compound, case, functional, remark, "log10 of the rate of passing over the activation barrier in s⁻¹ per available site, gas reactant at 1 Torr, 150 °C", "log10 of the rate of passing over the activation barrier in s⁻¹ per available site, gas reactant at 1 Torr, 250 °C", "log10 of the rate of passing over the activation barrier in s⁻¹ per available site, gas reactant at 1 Torr, 350 °C", log10 of the kinetic constant in s⁻¹ for the adsorbed molecule passing over the barrier at 150 °C, log10 of the kinetic constant in s⁻¹ for the adsorbed molecule passing over the barrier at 250 °C, log10 of the kinetic constant in s⁻¹ for the adsorbed molecule passing over the barrier at 350 °C
SiO2(101) (α-cristobalite) with 4.9 F nm⁻², "ligand transfer F* + ZrCl4 → Cl* + ZrFCl3, which hands Cl to a top Si atom (originally bonded to 3 O and 1 F), surface unit cell of 1.63 nm²", transition-state theory on HSE06-D3(BJ)//r²SCAN+rVV10, r2SCAN+rVV10 missed its lab check on barriers; a higher saddle may lie on the way, -6.7, -5.4, -4.5, -0.6, 1.7, 3.3